{"compound": "rock-salt LiCl(110)", "space_group": "Fm-3m, no. 225", "system": "slab thickness = 7.2 Å", "method": "DFT-PBEsol", "electron affinity [eV]": 1.6}
{"compound": "Al6Te2SSe3", "system": "sheet", "method": "PBE+D3(BJ)", "remark": "doubtful", "electron affinity [eV]": 3.7}
{"compound": "YScAlN3(11-20)", "space_group": "P3m1, no. 156", "system": "slab thickness = 6.4 Å", "method": "DFT-PBEsol", "electron affinity [eV]": 2.1}
{"compound": "InScTe3", "space_group": "Cm, no. 8", "system": "sheet, thickness 1 layer", "method": "DFT (LDA)", "remark": "doubtful", "electron affinity [eV]": 5.0}
{"compound": "α-Ga2O3(0001)", "space_group": "R-3c, no. 167", "system": "slab thickness = 6.7 Å", "lab value": "Ga2O3 (β): electron affinity 4 eV (bulk)", "method": "DFT-PBEsol", "electron affinity [eV]": 4.1}
{"compound": "PbZrBr6", "space_group": "P312, no. 149", "system": "sheet, 2 ML", "method": "rev-vdW-DF2", "electron affinity [eV]": 4.4}
{"compound": "SnGe3", "space_group": "R3m", "system": "(11-20) surface, 10.6 Å film, hydrogen-capped", "method": "DFT-PBE", "electron affinity [eV]": 4.0}
{"compound": "hexagonal CdTe(10-10)", "space_group": "P63mc, no. 186", "system": "slab thickness = 4.0 Å", "lab value": "CdTe (F-43m): electron affinity 4.2 eV", "method": "DFT-PBEsol", "electron affinity [eV]": 3.6}
{"compound": "InGaN2", "space_group": "P3m1", "system": "(11-20) surface, 5.0 Å film", "method": "HSE06@PBE", "electron affinity [eV]": 4.5}
{"compound": "InAlAsSb(11-20)", "space_group": "P3m1, no. 156", "system": "slab thickness = 10.8 Å", "method": "DFT-r2SCAN", "electron affinity [eV]": 4.0}
{"compound": "SnSi2CGe2", "space_group": "Cm", "system": "(010) surface, 7.4 Å film", "method": "DFT-PBE", "electron affinity [eV]": 4.3}
{"compound": "Ga2AlNP2(100)", "space_group": "Imm2, no. 44", "system": "slab thickness = 5.4 Å", "method": "HSE06@PBE", "electron affinity [eV]": 4.5}
{"compound": "In2AlAs2Sb(100)", "space_group": "Imm2, no. 44", "system": "slab thickness = 8.5 Å", "method": "WC", "electron affinity [eV]": 3.8}
{"compound": "A-type Y2O3(11-20)", "system": "slab thickness = 7.3 Å", "lab value": "Y2O3 (Ia-3): electron affinity 1.84 eV", "method": "HSE06@PBE", "electron affinity [eV]": 1.3}
{"compound": "ZnSnO3(001)", "space_group": "C2/m, no. 12", "system": "slab thickness = 7.7 Å", "method": "HSE06@PBE", "electron affinity [eV]": 5.9}
{"compound": "In2Al3P4As(100)", "space_group": "Imm2, no. 44", "system": "slab thickness = 8.0 Å", "method": "DFT-PBEsol", "electron affinity [eV]": 4.2}
{"compound": "NaNbO2(11-20)", "space_group": "P63/mmc, no. 194", "system": "slab thickness = 4.5 Å", "method": "DFT-PBE", "electron affinity [eV]": 2.7}
{"compound": "AlScGaN3(110)", "space_group": "I4mm, no. 107", "system": "slab thickness = 8.6 Å", "method": "DFT-PBEsol", "electron affinity [eV]": 2.6}
{"compound": "In4GaP4As(010)", "space_group": "Cm, no. 8", "system": "slab thickness = 6.2 Å", "method": "HSE06@PBE", "electron affinity [eV]": 4.5}
{"compound": "WMoTe4", "space_group": "Pmma", "system": "sheet, 1 layer", "method": "r2SCAN+rVV10", "electron affinity [eV]": 3.7}
{"compound": "InGaO3(0001)", "space_group": "R-3, no. 148", "system": "slab thickness = 19.1 Å", "method": "DFT-PBE", "electron affinity [eV]": 4.7}
{"compound": "BiSbSe2Te", "system": "sheet", "method": "PBE+D3", "electron affinity [eV]": 4.8}
{"compound": "Cu2GeSe3", "space_group": "Cc", "system": "(010) surface, 17.6 Å film", "method": "SCAN", "electron affinity [eV]": 4.8}
{"compound": "Zr2S2TeSe", "system": "sheet", "method": "DFT-r2SCAN", "electron affinity [eV]": 5.3}
{"compound": "SnS(110)", "space_group": "Pnma, no. 62", "system": "slab thickness = 7.5 Å", "lab value": "SnS (Pnma): electron affinity 3.65 eV (single crystal, 300 K, XPS and IPES)", "method": "HSE06@PBE", "electron affinity [eV]": 3.9}
{"compound": "Ga2Al3P2As3(100)", "space_group": "Imm2, no. 44", "system": "slab thickness = 7.9 Å", "method": "DFT-PBEsol", "electron affinity [eV]": 4.3}
{"compound": "ReAg2Cl6", "space_group": "R-3", "system": "sheet, 2 layers", "method": "rev-vdW-DF2", "electron affinity [eV]": 5.7}
{"compound": "In4TeSe2S", "space_group": "Pm, no. 6", "system": "sheet, thickness 1 layer", "method": "PBE0@PBE", "remark": "doubtful", "electron affinity [eV]": 3.8}
{"compound": "Cd2V2O7(110)", "space_group": "C2/m, no. 12", "system": "slab thickness = 5.5 Å", "method": "vdW-DF", "electron affinity [eV]": 4.7}
{"compound": "zinc-blende GaN(110)", "space_group": "F-43m, no. 216", "system": "slab thickness = 6.3 Å", "lab value": "GaN (P63mc): electron affinity 4.1 eV (n-type)", "method": "PBEsol+D3(BJ)", "electron affinity [eV]": 3.9}
{"compound": "InAlSb2", "space_group": "R3m", "system": "(11-20) surface, 6.8 Å film", "method": "PBE+D3", "electron affinity [eV]": 4.6}
{"compound": "MgSiN2", "space_group": "R3m", "system": "(11-20) surface, 7.7 Å film", "method": "HSE06@PBE", "electron affinity [eV]": 2.9}